Calculated properties

formula & space group & case & functional & result & experiment \\
\hline
D03 Fe3Ni & - & (110) slab & r2SCAN & work function Φ 4.82 eV & - \\
CaBi2SiO6 & Cc & - & r2SCAN & mean atomic volume 14.4 Å3/atom & - \\
MgHfIrAl & F-43m, No. 216 & - & HSE06 & calculated smallest direct band-gap energy E_g,dir 1.95 eV; calculated electronic band gap E_g with SOC included 1.53 eV & - \\
PbF2 & P41212, No. 92 & - & r2SCAN & ρ_calc 7.63 g cm⁻³; energy relative to the most stable decomposition products 48 meV atom⁻¹; cohesive energy E_c 4.03 eV atom⁻¹ & PbF2 (phase not stated): density 8.37 g/cm³ (293 K), cohesive energy 244.2 kcal/mol \\